- amorphous In-Ga-O with In:Ga = 3:1, mean spectrum of 64 random O atoms, defect-free, 1 eV broadening, energy scale calibrated to ZnO's measured peak: r²SCAN with a full core hole (remark: such values missed their lab check; a learned potential made the glass) X-ray absorption onset E_onset at the O K edge (0.25 Mb criterion) 531.77 eV, E_centroid (O K-edge XAS, 528–548 eV) 538.38 eV, position of the 1st of 2 absorption peaks at the O K edge 533.8 eV, O K-edge XAS peak position (peak 2 of 2) 538.0 eV
- amorphous oxide with a metal composition of In:Ga:Zn = 2:1:3, random O atom, defect-free: r²SCAN with a full core hole (remark: such values missed their lab check; a learned potential made the glass) mean O K-edge absorption onset over the 5 sites bonded to 2 In, 1 Ga and 1 Zn (cross-section threshold 0.25 Mb, 1 eV broadening, calibrated to the measured ZnO peak) 532.16 eV, O K-edge XANES onset at 0.25 Mb (mean of the 8 sites with 2 In and 2 Zn nearest neighbours, broadened by 1 eV, energy scale aligned to the measured ZnO peak) 531.71 eV, O K-edge XANES onset at 0.25 Mb (mean of the 6 sites with 3 In and 1 Zn nearest neighbours, broadened by 1 eV, energy scale aligned to the measured ZnO peak) 531.72 eV, mean O K-edge absorption onset over the 4 sites bonded to 1 In, 1 Ga and 1 Zn (cross-section threshold 0.25 Mb, 1 eV broadening, calibrated to the measured ZnO peak) 531.94 eV, mean O K-edge absorption onset over the 11 sites bonded to 1 In, 1 Ga and 2 Zn (cross-section threshold 0.25 Mb, 1 eV broadening, calibrated to the measured ZnO peak) 532.40 eV, O K-edge XANES onset at 0.25 Mb (mean of the 4 sites with 1 In and 3 Zn nearest neighbours, broadened by 1 eV, energy scale aligned to the measured ZnO peak) 531.90 eV
- amorphous InGaZnO4 (cooled at 270 K/ps), O atom (neighbours Ga at 1.90 Å (which has 4 O), Zn at 1.97 Å (4 O), In at 2.24 Å (5 O), In at 2.28 Å (6 O)), defect-free, quenched sample 8, 1 eV broadening, energy scale calibrated to ZnO's measured peak: r²SCAN with a full core hole (remark: such values missed their lab check; a learned potential made the glass) X-ray absorption onset E_onset at the O K edge (0.25 Mb criterion) 532.53 eV, E_centroid (O K-edge XAS, 528–548 eV) 538.17 eV, position of the 1st of 2 absorption peaks at the O K edge 534.8 eV, O K-edge XAS peak position (peak 2 of 2) 537.9 eV
- amorphous Ga-Zn-O with Ga:Zn = 1:5, O atom (neighbours Ga at 1.86 Å (which has 4 O), Zn at 2.00 Å (4 O), Zn at 2.01 Å (4 O), Zn at 2.16 Å (4 O)), defect-free, quenched sample 3, 1 eV broadening, energy scale calibrated to ZnO's measured peak: LAK with a full core hole on r²SCAN geometries (remark: such values missed their lab check; a learned potential made the glass) X-ray absorption onset E_onset at the O K edge (0.25 Mb criterion) 531.98 eV, E_centroid (O K-edge XAS, 528–548 eV) 538.63 eV, position of the 1st of 3 absorption peaks at the O K edge 533.7 eV, O K-edge XAS peak position (peak 2 of 3) 537.3 eV, O K-edge XANES peak position (peak 3 of 3) 542.9 eV
- amorphous In-Ga-O with In:Ga = 2:1, O atom (neighbours Ga at 1.93 Å (which has 4 O), In at 2.10 Å (6 O), In at 2.17 Å (6 O), In at 2.34 Å (7 O)), defect-free, quenched sample 4, 1 eV broadening, energy scale calibrated to ZnO's measured peak: r²SCAN with a full core hole (remark: such values missed their lab check; a learned potential made the glass) X-ray absorption onset E_onset at the O K edge (0.25 Mb criterion) 532.35 eV, E_centroid (O K-edge XAS, 528–548 eV) 538.56 eV, position of the 1st of 2 absorption peaks at the O K edge 534.0 eV, O K-edge XAS peak position (peak 2 of 2) 538.1 eV
- amorphous oxide with a metal composition of In:Ga:Zn = 3:2:1, O atom (neighbours Zn at 2.01 Å (which has 5 O), In at 2.11 Å (5 O), In at 2.17 Å (6 O), In at 2.26 Å (6 O)), defect-free, quenched sample 6, 1 eV broadening, energy scale calibrated to ZnO's measured peak: r²SCAN with a full core hole (remark: such values missed their lab check; a learned potential made the glass) X-ray absorption onset E_onset at the O K edge (0.25 Mb criterion) 531.50 eV, E_centroid (O K-edge XAS, 528–548 eV) 538.58 eV, position of the 1st of 3 absorption peaks at the O K edge 533.1 eV, O K-edge XAS peak position (peak 2 of 3) 538.1 eV, O K-edge XANES peak position (peak 3 of 3) 544.4 eV
- amorphous oxide with a metal composition of In:Ga:Zn = 1:4:1, O atom (neighbours Ga at 1.84 Å (which has 4 O), Ga at 1.87 Å (4 O), Ga at 1.88 Å (4 O); 2.55 Å from the defect) at an O vacancy (charge 0; the missing O was bonded to 3 Ga; nearest metals Ga at 1.4 Å, Ga at 1.7 Å, Ga at 2.4 Å, Ga at 3.5 Å and In at 3.6 Å), 1 eV broadening, energy scale calibrated to ZnO's measured peak: r²SCAN with a full core hole (remark: such values missed their lab check; a learned potential made the glass) X-ray absorption onset E_onset at the O K edge (0.25 Mb criterion) 533.22 eV, E_centroid (O K-edge XAS, 528–548 eV) 538.77 eV, energy position E_max of the only O K-edge XAS maximum 535.4 eV
- amorphous In-Ga-O with In:Ga = 1:2, O atom (neighbours Ga at 1.79 Å (which has 4 O), Ga at 1.89 Å (5 O), Ga at 2.00 Å (6 O)), defect-free, quenched sample 2, 1 eV broadening, energy scale calibrated to ZnO's measured peak: r²SCAN with a full core hole (remark: such values missed their lab check; a learned potential made the glass) X-ray absorption onset E_onset at the O K edge (0.25 Mb criterion) 532.64 eV, E_centroid (O K-edge XAS, 528–548 eV) 538.81 eV, position of the 1st of 3 absorption peaks at the O K edge 534.8 eV, O K-edge XAS peak position (peak 2 of 3) 538.2 eV, O K-edge XANES peak position (peak 3 of 3) 541.1 eV
- amorphous In-Zn-O with In:Zn = 1:2, O atom (neighbours Zn at 1.99 Å (which has 4 O), Zn at 2.01 Å (4 O), Zn at 2.05 Å (4 O), In at 2.17 Å (5 O); 2.59 Å from the defect) at an O vacancy (charge +2; the missing O was bonded to 1 In and 3 Zn; nearest metals Zn at 1.9 Å, Zn at 2.3 Å, In at 2.3 Å, Zn at 2.6 Å and Zn at 2.9 Å), 1 eV broadening, energy scale calibrated to ZnO's measured peak: LAK with a full core hole on r²SCAN geometries (remark: such values missed their lab check; a learned potential made the glass) X-ray absorption onset E_onset at the O K edge (0.25 Mb criterion) 532.00 eV, E_centroid (O K-edge XAS, 528–548 eV) 538.10 eV, position of the 1st of 2 absorption peaks at the O K edge 534.9 eV, O K-edge XAS peak position (peak 2 of 2) 545.5 eV
- amorphous Ga-Zn-O with Ga:Zn = 1:1, O atom (neighbours Ga at 1.79 Å (which has 4 O), Ga at 1.80 Å (4 O)), defect-free, quenched sample 8, rearranged to a lower form, 1 eV broadening, energy scale calibrated to ZnO's measured peak: r²SCAN with half a core hole (remark: such values missed their lab check; a learned potential made the glass) X-ray absorption onset E_onset at the O K edge (0.25 Mb criterion) 531.64 eV, E_centroid (O K-edge XAS, 528–548 eV) 538.91 eV, position of the 1st of 4 absorption peaks at the O K edge 534.7 eV, O K-edge XAS peak position (peak 2 of 4) 539.1 eV, O K-edge XANES peak position (peak 3 of 4) 544.7 eV, X-ray absorption peak energy Ep (O K edge, 4th of 4 peaks) 547.1 eV